Simulation summary

Within HISS, the Ir(Ti) defect in rutile (TiO2) (net spin 2 μB at charge +1 and 1 μB at charge 0) (remark: depends on the cell's size; such values missed their lab check) is found to have a PL FWHM (0 K, electron capture, initial charge +1) of 0.55 eV.
Within optB88-vdW//rev-vdW-DF2, Ni(iPr-dad) adsorbed on Al-terminated NiAl(100) (iPr-dad: 1,4-diisopropyl-1,4-diazabutadiene) (remark: the same calculation in rev-vdW-DF2 missed its lab check) is found to have an E_form using solid Ni and CH4, NH3 and H2 gases as references of 4.03 eV.
a bilayer of GaSe-type Ga2SSe (S-Ga-Ga-Se from the bottom) on PtSe2 sliding from AbC AccA to AbC BaaB stacking (sites lettered from the bottom, anions in capitals, strained to a common lattice) was studied in rev-vdW-DF2 (remark: not checked against measurements; sensitive to the choice of valence shells), where its interlayer binding energy (in AbC BaaB stacking) equals 17.10 meV/Å², its sliding barrier per unit cell out of AbC BaaB stacking equals 20.12 meV per unit cell, its sliding barrier per area (out of AbC BaaB stacking) equals 1.695 meV/Å², its sliding barrier per unit cell out of AbC AccA stacking equals 16.15 meV per unit cell and its peak interlayer shear stress (out of AbC BaaB stacking) equals 386 MPa.
the gas-phase dissociative ionization e⁻ + HfCl(NMe2) → HfCl + NMe2⁺ (rearranged) + 2 e⁻ was studied in CCSD(T)//ωB97X-D3(BJ) (remark: not checked against measurements; the spin-orbit correction may lower a closed shell slightly too much), where its reaction threshold energy from thermochemistry at 0 K equals 9.92 eV.